HfN3NbV [I4mm, No. 107] was studied in r²SCAN+SOC, where its density of states within about 0.2 eV of the Fermi level equals 0.516 states/eV per atom.